First-principles data

r2SCAN run on tetragonal LiSr4Si4N8F (space group P4nc) finished: E_form = -1.61 eV per atom
r2SCAN run on monoclinic Ba4CePd3O12 (space group C2/m) finished: electronic band gap at the r2SCAN level without SOC = 2.02 eV
r2SCAN run on orthorhombic SrPdCuAl5 (space group Imm2) finished: G-modulus = 56.6 GPa, E-modulus = 139 GPa, Poisson's coefficient ν = 0.22, density = 4.43 g/cm^3, bulk modulus (K) = 83.3 GPa, A_U = 0.08
r2SCAN run on rhombohedral Rb6IF12 (space group R-3) finished: avg. Bader charge (Rb) = 0.91 e, avg. Bader charge (I) = 3.10 e, avg. Bader charge (F) = -0.71 e
r2SCAN run on tetragonal Ti2Ta2Ir (space group I4/mmm) finished: Ta quadrupolar coupling magnitude = 1181 MHz, highest Ta NQR frequency = 253 MHz
r²SCAN+U+rVV10 run on monoclinic MoSeCl3 (space group C2/c) finished: effective mass of electrons = 43.00 m_e
r2SCAN run on rhombohedral Hf2BBi (space group R-3m) finished: Fermi-level DOS including spin-orbit effects = 0.58 per eV per atom
HSE06 run on monoclinic TbYO2(O2) (space group Cm) (remark: 4f levels left out) finished: calculated band gap = 5.67 eV
r2SCAN run on Sc4CSb2N (space group P-3m1) finished: minimum scandium–nitrogen bond distance d_min = 2.28 angstrom, minimum scandium–carbon bond distance d_min = 2.29 angstrom, minimum scandium–antimony bond distance d_min = 3.01 angstrom
r²SCAN+U run on trigonal Ba3NiRu2O9 (space group P-3m1) finished: minimum ruthenium–oxygen bond distance d_min = 1.92 angstrom, minimum nickel–oxygen bond distance d_min = 2.09 angstrom, minimum barium–oxygen bond distance d_min = 2.83 angstrom
r2SCAN run on orthorhombic Ce2ZrSe5 (space group Pnma) finished: avg. Bader charge (Ce) = 1.81 e, avg. Bader charge (Zr) = 2.03 e, avg. Bader charge (Se) = -1.13 e
r²SCAN+U+rVV10 run on MgFe2Cl8 (space group C2/m) finished: ⟨V_Bader⟩(Mg) = 5.5 Å^3, ⟨V_Bader⟩(Fe) = 11.2 Å^3, ⟨V_Bader⟩(Cl) = 31.6 Å^3